Calculated properties

Formula; System; Method; Remark; Result
freestanding (100)-oriented Hf0.5Zr0.5O2 thin film 3 cation layers thick, cut from the ferroelectric orthorhombic Pca2_1 phase; polar axis along c, alternating Hf and Zr planes, clean surfaces labeled by the as-cut polarization; r²SCAN+rVV10; not checked against measurements; relative energy of the parent bulk polymorph, referenced to bulk monoclinic P21/c 38.7 meV per cation
a free-standing (101) film of 8 cation layers cut from polar orthorhombic (Pca21) ZrO2; polar axis c, 1×2 cell, with 1 × (F⁻ added on the positive face and O replaced by F on the negative face) per 74 Å² cell; PBEsol on r²SCAN+rVV10 geometries; not checked against measurements; "relative energy of the parent bulk polymorph, referenced to bulk monoclinic P21/c 52.3 meV per cation; vacuum level of the positively polarized surface relative to the negatively polarized surface -0.12 eV"
a free-standing (001) film of 6 cation layers cut from polar orthorhombic (Pca21) HfO2; polar axis c, with 2 × (O added as a peroxide) on each face per 26 Å² cell, faces named by its polarization as cut; LDA on r²SCAN+rVV10 geometries; not checked against measurements; relative energy of the parent bulk polymorph, referenced to bulk monoclinic P21/c 48.6 meV per cation